Formula, Space group, System, Functional, Remark, Result
α-AlF3(01-12) at its fivefold site, -, "reaction Al* + 3 F* + 3 SiH4(g) → Al vacancy + AlH3(g) + 3 SiH3F(g) at a top Al atom (originally bonded to 5 F), 1.92 nm² cell", ωB97M-V//r²SCAN+rVV10, r2SCAN+rVV10 missed its lab check on which materials etch, ΔE_overall per atom removed 7.20 eV
InGaZnO4 in a low-density amorphous state at 5.53 g/cm³, -, "Ga atom (bonded to 4 O; 3.07 Å from the defect) at an O vacancy holding two H (charge +2; as one H on metal and a hydroxyl; the missing O was bonded to 4 In; nearest metals In at 2.3 Å, In at 2.3 Å, In at 2.3 Å, In at 2.6 Å and Ga at 3.6 Å)", HSE06 on r²SCAN geometries, such values missed their lab check; a learned potential made the glass, C_Q (e²qQ/h) of ⁷¹Ga 16.8 MHz
alpha-quartz SiO2, -, "H_i-Ge_Si, charge -1, atom: Ge with 3 O at 1.86 to 1.89 Å, part of the defect", HSE06 ΔSCF on r²SCAN geometries, such values missed their lab check, Ge 2p XPS chemical shift vs. Ge on the Si site (q = 0) -3.42 eV
amorphous indium zinc oxide with an atomic In:Zn ratio of 5:1, -, "O atom (bonded to 4 In; 3.04 Å from the defect) at an O vacancy holding one H (charge +1; as H on metal; the missing O was bonded to 3 In; nearest metals In at 2.1 Å, In at 2.3 Å, In at 2.5 Å, In at 3.1 Å and In at 3.2 Å)", HSE06 on r²SCAN geometries, such values missed their lab check; a learned potential made the glass, C_Q (e²qQ/h) of ¹⁷O -2.24 MHz
gas-phase dissociative electron attachment e⁻ + AlH2(OiPr) → AlH(OiPr)⁻ + H, -, -, r²SCAN-D4//ωB97X-D3(BJ), not checked against measurements, thermochemical threshold Eth(0 K) 2.38 eV
CH2CCHC adsorbate on Ni(111), -, -, optB88-vdW//rev-vdW-DF2, the same calculation in rev-vdW-DF2 missed its lab check, formation energy ΔEf with respect to gaseous CH4 and H2 4.65 eV
gas-phase dissociation CuCp(C2Me2)⁻ → Cu(C2Me2) + Cp⁻, -, C2Me2: 2-butyne, ωB97M-V//ωB97X-D3(BJ), not checked against measurements; the ion is at best metastable; a dipole-bound anion wouldn't show in this basis, 0 K dissociation energy 1.69 eV
4H-SiC, -, "Mg_Si defect, on the quasi-cubic site of Si, net spin 2 μB at charge 0 and 1 μB at charge -1", DD-r²SCAN, such values missed their lab check, photoluminescence linewidth at 0 K for recombination of a valence-band hole with the defect in charge state -1 0.33 eV
bixbyite In2O3, Ia-3, "vacancy on In's site, S6-symmetric In site, charge -3, no free-carrier scattering", PBEsol (partly with r²SCAN force constants) + T-matrix and Boltzmann transport, the same calculation in r2SCAN missed its lab check on dopants that give free carriers; the defect's scattering is probably a little low; a lower structure may have been missed; this charge state may not be the stable one, defect concentration for a 10% reduction in lattice thermal conductivity at 300 K 1.9e+19 cm⁻³; defect concentration for a 50% reduction in lattice thermal conductivity at 300 K 2.9e+20 cm⁻³
MgO in the rock-salt structure with Be occupying 1 of the 16 Mg sites in the cell, -, "(001) film at 0% biaxial strain, space group R3m", r²SCAN+rVV10, not checked against measurements, effective coordination number (ECoN) of Be 3; maximum deviation of beryllium from its ideal crystallographic position 0.58 Å; maximum deviation of oxygen from its ideal crystallographic position 0.15 Å
[NbO(O2)2(OH)]²⁻ dissolved in water, -, "roughly pentagonal pyramidal, singlet, ligand bound by 4 O; ligand, in any protonation state: peroxide", ωB97M-V/SMD//B3LYP-D4 with no outer waters, -, q_IAO(Nb) 1.72 e; average IAO charge per O2 ligand -1.14 e; IAO charge on the hydroxide ligand -0.58 e; O(oxo) IAO charge -0.86 e; most positive IAO partial charge among the hydrogen atoms 0.381 e
lone potassium atom on a free-standing one-layer 1H-TaS2 membrane with one vacant S column (two S atoms missing), -, -, rev-vdW-DF2, not checked against measurements, through-sheet diffusion barrier from where the atom lands 4.34 eV
"SiCl4 adsorbed on AlN(0001), with NH2 on three in four of the top Al atoms and NH3 on the rest", -, "coverage 1.00 per nm², reacted: split into SiNH2Cl3 (with NH2 from the surface, unbound) and Cl (on Al), 1 Si-Cl bond opened", rev-vdW-DF2//r²SCAN+rVV10, not checked against measurements; the slab has an unscreened polarization field; other products may be lower, "ΔE_ads, reactive, from the gas phase (exothermic < 0) -1.27 eV"
clean InN(0001) surface with indium adatoms in a (2×2) arrangement, -, "reaction H2(g) → H* + H* (dissociative adsorption; H goes to the In adatom and H to the In rest atom) at an adatom and the nearest rest atom (bare In and bare In), 1.30 nm² cell", r²SCAN+rVV10, not checked against measurements, "energy of adsorption before reaction, with negative values for bound states -0.13 eV"
gas-phase NH2⁺ formation via e⁻ + AlCl(NH2)2 → AlCl(NH2) + NH2⁺ + 2e⁻, -, -, PBE0-D3(BJ)//ωB97X-D3(BJ), not checked against measurements, thermochemical threshold Eth(0 K) 15.46 eV
clean AlAs(110) surface, -, "reaction P (adatom) + As (top layer) → P (top layer) + As (adatom) (an adatom's exchange into the top layer), 1.36 nm² cell", HSE06-D3(BJ)//r²SCAN+rVV10, not checked against measurements; a lower path may exist, activation energy 0.70 eV; reverse barrier 0.77 eV
clean molybdenum (110) surface, -, "reaction Ru(EtCp)2 → C14H17Ru* + H* (by C-H scission; Ru(EtCp)2 = bis(ethylcyclopentadienyl)ruthenium) at a full inhibitor layer of butanethiol (bound by BuSH → C4H9S* + ½ H2; 5.9 per nm²), less one molecule per cell,, 1.54 nm² cell", rev-vdW-DF2//r²SCAN+rVV10, "not checked against measurements; an unconfirmed saddle; the inhibitors move aside, over an unknown barrier", "apparent barrier (transition state vs. separated reactants) 1.26 eV; reaction barrier from the adsorbed state 1.88 eV; ETS(inhibited) − ETS(uninhibited), each at its best site 3.95 eV"
"H-transfer step from adsorbed CH3N(CH3)CHC(CH2)O to the Cu(111) surface, CH3N(CH3)CHC(CH2)O* → CH3N(CH2)CHC(CH2)O* + H*", -, -, RPBE//rev-vdW-DF2, -, activation energy from the adsorbed reactant 0.93 eV
the reactant complex of the gas-phase reaction WCl5 + Si(OCH3)(OSiH3)3 → W(CH3O)Cl4 + SiCl(OSiH3)3, -, doublet; second reactant: a molecular model of a methoxy group; surface modeled: silica, ωB97X-D3(BJ), -, length of the W–Cl bond that is cleaved in the reaction 2.34 Å; W-Cl Mayer bond order (bond broken by the reaction) 0.94; length of the Si–O bond that is cleaved in the reaction 1.70 Å; Si-O Mayer bond order (bond broken by the reaction) 0.91; d(W–O) for the bond formed by the reaction 2.21 Å; Mayer bond order of the W–O bond formed in the reaction 0.32
Si–H cleavage reaction of Si(OH)F2-H with OH⁻ in water, -, "3 further explicit waters, etchant at 1 mol/L, an alternative to the lowest path found, associative path", PBE0-D3(BJ)/SMD//B3LYP-D4, this method missed its lab check, activation free energy at 25 °C (largest rise from the reactants or any earlier minimum) 78.4 kJ/mol
isolated K atom on suspended single-layer h-BN containing a hexavacancy (one hexagonal ring removed), -, where it lands, r²SCAN+rVV10, this method missed its lab check, normal distance to the central plane of the 2D layer 0.22 Å
amorphous In-Ga-Zn oxide (In:Ga:Zn = 1:2:1), -, "In atom (bonded to 6 O at 2.08 to 2.44 Å), defect-free, quenched sample 2", HSE06 on r²SCAN geometries, "such values missed their lab check, which had only other elements; a learned potential made the glass", QCC C_Q for In-115 182 MHz
CoAl intermetallic, #221, "freestanding 1.22-nm-thick (111)-oriented thin film, 15 atomic layers, both faces Al-terminated, 300 K, current along [1-21]", RPBE on rescaled PBEsol geometries, not checked against measurements, width-normalized ballistic conductance at ΔEF = -0.2 eV 9.63 G₀/nm; width-normalized ballistic conductance at ΔEF = -0.1 eV 10.1 G₀/nm; width-normalized ballistic conductance at ΔEF = +0.1 eV 7.55 G₀/nm; width-normalized ballistic conductance at ΔEF = +0.2 eV 7.01 G₀/nm
elementary step HCN* → CN* + H* at the Al/Ir-terminated (110) surface of IrAl, -, -, RPBE//rev-vdW-DF2, -, "activation energy from the adsorbed reactant 0.72 eV; Ea,app (from the gas-phase reactant) 0.22 eV"
diffusion of H toward the bulk at the Al/Sc-terminated Al3Sc(111) surface, -, "the most weakly bound atom of an adsorbed layer of 10.3 H atoms/nm² (9 per cell), with the others left on the surface, from its most stable site up to 2.15 Å deep to that 2.15 to 4.3 Å deep, no tunneling", rev-vdW-DF2 + harmonic transition-state theory, not checked against measurements, log10 k (k in s⁻¹) at 200 °C 7.7; log10 k (k in s⁻¹) at 300 °C 8.7; log10 k (k in s⁻¹) at 400 °C 9.4
zinc-blende BP, -, "N_i defect, charge +1, no free-carrier scattering, 1e20 defects/cm³", r²SCAN + T-matrix and Boltzmann transport, this method missed its lab check on dopants that give free carriers, "kL (T = 300 K, boundary scattering length 20 nm) 26.5 W/mK; kL (T = 300 K, boundary scattering length 100 nm) 57.9 W/mK; kL (T = 300 K, boundary scattering length 1000 nm) 102 W/mK"
the reaction cyclo[CH2CH2CH2CH2CH2CH2]* → cyclo[CH2CH2CH2CH2CH2CH]* + H* on Si-terminated tetragonal MoSi2(112), -, -, optB88-vdW//rev-vdW-DF2, the same calculation in rev-vdW-DF2 missed its lab check, "activation energy from the adsorbed reactant 1.47 eV; Ea,app (from the gas-phase reactant) 0.91 eV"
amorphous indium gallium oxide with an atomic In:Ga ratio of 1:5, -, "O atom (bonded to 1 In and 3 Ga; 2.96 Å from the defect) at interstitial H (charge -1; as a hydroxyl; nearest metals Ga at 2.5 Å, In at 2.5 Å, Ga at 2.5 Å, Ga at 2.8 Å and In at 2.9 Å)", HSE06 on r²SCAN geometries, "such values missed their lab check; a learned potential made the glass; metals trap two of the electrons, and in HSE06 such forms are almost never as stable as charge +1", C_Q (e²qQ/h) of ¹⁷O -2.30 MHz
beta-Ga2O3, -, "Ga_i defect, charge +2, spin 1/2, about Cs symmetry, nucleus: O with 4 Ga at 1.90 to 2.17 Å, 2.93 Å from the atom with the most spin", PBEsol on HSE06 geometries, this charge is never the stable one, isotropic hyperfine interaction with the oxygen-17 nucleus -73.7 MHz; ¹⁷O axial hyperfine parameter b with A∥ = a + 2b -8.08 MHz; ¹⁷O quadrupole coupling constant -2.43 MHz; spin density integrated over the atom's Voronoi cell 0.061 electrons
isolated neutral C–Mg diatomic system, -, "lowest electronic state found, head-on collision, by centre-of-mass energy", scalar-relativistic CCSD(T), not checked against measurements, distance of closest approach at 1 eV 1.579 Å; distance of closest approach at 3 eV 1.466 Å; distance of closest approach at 10 eV 1.245 Å; distance of closest approach at 30 eV 0.936 Å; distance of closest approach at 100 eV 0.646 Å; distance of closest approach at 300 eV 0.4488 Å
asymmetric 43.2° grain boundary (5 -8 4)/(-10 -2 1) (Σ35) in bcc W, -, -, PBEsol with spin–orbit coupling + Landauer transport, the same calculation in r2SCAN missed its lab check, RA product 1.65 fΩ m²; ⟨R⟩ for electrons impinging from the (5 -8 4) grain 56.0 %; ⟨R⟩ for electrons impinging from the (-10 -2 1) grain 57.6 %; area-normalized Landauer conductance 0.3446 ×10¹⁵ S/m²
sinoite (Si2N2O), -, "H_i defect, net spin 0 μB at charge +1 and 1 μB at charge 0", r2SCAN meta-GGA, a lower electronic state was found; one charge is never the lowest (negative U); one vibration describes it poorly; such values missed their lab check, "electron–phonon coupling strength (Huang–Rhys factor) in charge state +1, from the geometry of charge state 0 14; effective mode energy in charge state +1, one-dimensional +1/0 configuration coordinate 332 meV; effective mode energy in charge state 0, one-dimensional +1/0 configuration coordinate 60 meV"